DFT results

clean GaN(101̄0) surface, O atom (bonded to C) of intact adsorbed CO, adsorption density 1.01 nm⁻² / r2SCAN ΔSCF on r2SCAN+rVV10 geometries (remark: its lab check passed, but had no case like this) / O 1s BE (vs. E_vac of the adsorbate-free surface, one-point calibration to experiment): 535.91 eV
monoclinic HfO2(010) between Mo(110) electrodes with 5.6 more O per nm², O atom (bonded to 1 Al at 2.06 Å and 3 Hf at 2.08 to 2.23 Å; bonded to the added Al; 4.4 Å into the monoclinic HfO2(010) from the electrode's outer plane) at Al on Hf's site (3.3 Å into the monoclinic HfO2(010) from the electrode's outer plane) in a stack / r2SCAN ΔSCF (remark: atoms' shifts narrowly missed their lab check; one small model of the interface; atoms move off their sites; the oxide's binding energies are probably too high) / Fermi-level-referenced O 1s binding energy (calibrated with one measured line): 531.18 eV